First-principles data

- rhombohedral NiGeO<sub>3</sub> (R-3, rhombohedral), (0001) slab, 9.1 Å slab: vdW-DF-cx net magnetic moment 0.40 μB/atom
- hexagonal PdNi<sub>5</sub> (P-62m, hexagonal), (10-10) slab, 7.5 Å slab: HSE06 hybrid DFT net magnetic moment 0.73 μB/atom